Calculated properties

InZrCu4 in F-43m, #216 by revTPSS => ΔEf -0.16 eV/atom